Computed values

formula; space group; functional; result
ZrCr2Na3Te6; C2/m, No. 12; r2SCAN+rVV10; "μ_0M_s 0.25 T; Fermi-level spin polarization 100 %"
Ca2RbCs2Cl7; I4/mmm, No. 139; r2SCAN+rVV10; enthalpy of formation -2.6 eV per atom